DFT results

DFT-r2SCAN run on GdScPt2 [Pnma, no. 62] finished: maximum atomic magnetic moment μ_max = 7.07 μ_B, μ0M = 1.02 T, abs(P(EF)) = 8 %, energy by which FM order is favored over the best competing order = 4 meV per magnetic atom
r²SCAN+U run on orthorhombic RbFeO2 finished: magnetic moment per atom = 0.00 μB per atom